DFT results

substitutional Ni on Ru sites at the Σ3 (112)[1-10] STGB in CsCl-structured RuAl, 1.15 at/nm² of solute by GGA-PBEsol (remark: not checked against measurements; the solute's site lies off the boundary plane) → segregation energy at the most favourable site relative to the corresponding bulk RuAl site, negative if bound -0.02 eV